Compound & Symmetry & Theory & Result \\
\hline
orthorhombic Zr$_{5}$Rh$_{2}$Al$_{4}$ & Pbam, no. 55 & r2SCAN & imaginary part of the interband dielectric function at 3 eV 15; imaginary part of the interband dielectric function at 5 eV 9.3 \\
monoclinic AuSb$_{2}$As & Cm, no. 8 & r2SCAN & imaginary part of the interband dielectric function at 3 eV 12; imaginary part of the interband dielectric function at 5 eV 4.2 \\
tetragonal TaMoN & P4/nmm, no. 129 & r2SCAN & imaginary part of the interband dielectric function at 0.5 eV 9.3; imaginary part of the interband dielectric function at 0.75 eV 7.6; imaginary part of the interband dielectric function at 1 eV 9.1; imaginary part of the interband dielectric function at 1.25 eV 25; imaginary part of the interband dielectric function at 1.5 eV 33; imaginary part of the interband dielectric function at 2 eV 18 \\
rhombohedral Ce$_{2}$Ni$_{5}$Zn$_{2}$ & R$\bar{3}$m, no. 166 & r2SCAN & imaginary part of the interband dielectric function at 0.5 eV 94; imaginary part of the interband dielectric function at 0.75 eV 59; imaginary part of the interband dielectric function at 1 eV 55; imaginary part of the interband dielectric function at 1.25 eV 46; imaginary part of the interband dielectric function at 1.5 eV 35; imaginary part of the interband dielectric function at 2 eV 25 \\
tetragonal Hf$_{4}$Ni$_{3}$P$_{8}$ & P$\bar{4}$m2, no. 115 & r2SCAN & imaginary part of the interband dielectric function at 0.5 eV 73; imaginary part of the interband dielectric function at 0.75 eV 46; imaginary part of the interband dielectric function at 1 eV 44; imaginary part of the interband dielectric function at 1.25 eV 36; imaginary part of the interband dielectric function at 1.5 eV 27; imaginary part of the interband dielectric function at 2 eV 18 \\
orthorhombic TbPdGa & Pnma, no. 62 & r2SCAN & imaginary part of the interband dielectric function at 0.5 eV 78; imaginary part of the interband dielectric function at 0.75 eV 62; imaginary part of the interband dielectric function at 1 eV 41; imaginary part of the interband dielectric function at 1.25 eV 31; imaginary part of the interband dielectric function at 1.5 eV 20; imaginary part of the interband dielectric function at 2 eV 13 \\
orthorhombic CuPtSbS$_{2}$ & Cmc2$_{1}$, no. 36 & r2SCAN & imaginary part of the interband dielectric function at 3 eV 12; imaginary part of the interband dielectric function at 5 eV 7.9 \\
W6Fe6C & Fd-3m & r2SCAN & imaginary part of the interband dielectric function at 0.5 eV 111; imaginary part of the interband dielectric function at 0.75 eV 75; imaginary part of the interband dielectric function at 1 eV 60; imaginary part of the interband dielectric function at 1.25 eV 45; imaginary part of the interband dielectric function at 1.5 eV 41; imaginary part of the interband dielectric function at 2 eV 28 \\